{"compound": "Cu2Zn0.375Mg0.625SiS4", "space_group": "Pmn2_1", "system": "random alloy", "method": "HSE", "calculated bandgap energy [eV]": 2.84}
{"compound": "In0.667Sc5.333WO12", "space_group": "R-3", "system": "random alloy", "method": "HSE", "calculated bandgap energy [eV]": 4.64}